First-principles data

| crystal | space group | theory | result |
|---|---|---|---|
| Pr2Co2SiC | Immm | r²SCAN | reflectance (450 nm) 41 %; reflectance (550 nm) 52 %; reflectance (633 nm) 52 %; reflectance (650 nm) 51 % |
| BaCa2PdO5 | Immm | HSE | computed least direct gap 1.52 eV; computed band gap with spin-orbit coupling 1.29 eV; computed least direct gap with spin-orbit coupling 1.54 eV |
| Al₂Au₂Ni₃ | R-3m | r²SCAN | formation energy -0.3 eV/atom |
| YPb₂TlBr₈ | P2/m | r²SCAN+rVV10 | mean Bader charge (Tl) 0.70 e; mean Bader charge (Pb) 1.23 e; mean Bader charge (Y) 2.10 e; mean Bader charge (Br) -0.66 e |
| Mg3Pd2Al9 | Immm | r²SCAN | interband ε2 (3 eV) 15; interband ε2 (5 eV) 4.2 |
| LuCu5 | F-43m | r²SCAN | shear modulus 42.9 GPa; Young's modulus 116 GPa; Poisson ratio 0.35; density 9.94 g/cm³; hydrostatic bulk modulus 129 GPa; universal anisotropy index 0.01 |
| AlCuTi₄N₂ | P-6m2 | r²SCAN | nearest neighbours (Ti–N) 2.07 Å; nearest neighbours (Ti–Cu) 2.70 Å; nearest neighbours (Ti–Al) 2.82 Å |
| Ca₄SiN₄ | P2₁/c | r²SCAN | shear modulus 49.5 GPa; Young's modulus 126 GPa; Poisson ratio 0.27; density 3.04 g/cm³; hydrostatic bulk modulus 90.6 GPa; universal anisotropy index 1.3 |
| AgLiP₂ | Cc | r²SCAN | formation energy -0.3 eV/atom |
| SnMnCaO₄ | Imma | HSE | sizes of the largest moments within atomic spheres (Mn) 4.27 μB |
| sodium metastannate | C2/c | r²SCAN | mean Bader basin volume (Na) 7.9 Å³; mean Bader basin volume (Sn) 10.3 Å³; mean Bader basin volume (O) 15.3 Å³ |
| RuNb₂B₂ | P4/mbm | r²SCAN | interband ε2 (3 eV) 22; interband ε2 (5 eV) 13 |
| Ni2PtAl | I-4m2 | r²SCAN | permittivity at 633 nm (ε1) -9.3; permittivity at 633 nm (ε2) 27 |
| Zn₃WHf₄ | P4/mmm | r²SCAN | permittivity at 633 nm (ε1) 5.6; permittivity at 633 nm (ε2) 21 |
| ThV2O7·2H2O | P-1 | r²SCAN+SOC | r2SCAN gap with the coupling 3.55 eV |
| thallous sulfide | P31m | r²SCAN+rVV10 shifted to the HSE06 gap | refractive index at 589 nm (across c) 4.17; refractive index at 589 nm (along c) 5.00 |